First-principles data

Within RPBE ΔSCF on r²SCAN+rVV10 geometries, a surface Mo atom (bonded to 10 Mo, and to N of the adsorbate; 0.1 Å above the adsorbate-free surface's top heavy atom) beside intact adsorbed HNEt2 on pristine molybdenum (110) substrate (adsorption density 0.89 nm⁻²) (remark: its lab check passed, but had no case like this) is found to have an E_B(Mo 3d5/2) (E_F = 0, calibrated to one experimental line) of 227.80 eV and a Mo 3d5/2 BE shift from the substrate signal of -0.10 eV.